{"formula": "Ag2MgSiO4", "sg": "I-42m", "xc": "N12", "formation energy [eV per atom]": -1.73}
{"formula": "PtCo4", "sg": "Immm, no. 71", "xc": "r2SCAN", "formation energy [eV per atom]": -0.06}
{"formula": "Al8NiNb2", "sg": "P4/mmm, no. 123", "xc": "LDA", "formation energy [eV per atom]": -0.33}
{"formula": "Cs2RbAsF6", "sg": "Fm-3m", "xc": "HSE06", "formation energy [eV per atom]": -2.55}
{"formula": "MnTiNbAu", "sg": "P4mm", "xc": "PET-OMat-S (machine-learned potential)", "elastic constant C44 [GPa]": 62.96, "Poisson's ratio (Hill average)": 0.331, "longitudinal speed of sound in a polycrystal [km/s]": 4.521, "transverse speed of sound in a polycrystal [km/s]": 2.275, "elastic Debye temperature [K]": 298.9}
{"formula": "In4Al2PSb5", "sg": "P3m1", "xc": "PET-MAD-S 1.6 (machine-learned potential)", "shear modulus (Hill average) [GPa]": 23.15, "Young's modulus (Hill average) [GPa]": 59.83, "elastic constant C11 [GPa]": 80.26, "elastic constant C12 [GPa]": 33.64, "elastic constant C13 [GPa]": 26.74, "elastic constant C33 [GPa]": 98.18}
{"formula": "Al6Zn3ZrHf2", "sg": "C2/m, no. 12", "xc": "WC", "density of states within about 0.4 eV of the Fermi level [states/eV per atom]": 0.267}
{"formula": "ZrWSe4", "sg": "P2/m", "xc": "HSE06", "remark": "doubtful: it includes the strain energy of another functional's geometry", "formation energy [eV per atom]": -0.80}